At the BEEF-vdW on rev-vdW-DF2 geometries level, an ordered monolayer of the sulfonic acid C12H26O3S (R-SO3H → RSO3* + H*, R = dodecyl, H* on a surface anion) on bare monoclinic ZrO2(001) (remark: not checked against measurements; the surface may rebuild to a lower form; a small difference, which magnifies errors; at one density or more, includes a rearrangement of the surface) shows a reaction energy per added molecule (on going from 2.48 to 3.73 per nm², negative if favourable) of -2.5 eV.